Simulation summary

gas-phase dissociative ionization e⁻ + triaz → (CH3)2CHNNNC(CH3)2⁺ + H + 2 e⁻, parent molecule: the neutral radical of the 1,3-diisopropyltriazenido ligand by CCSD(T)//ωB97X-D3(BJ) (remark: not checked against measurements) => 0 K thermochemical limit for the reaction 9.41 eV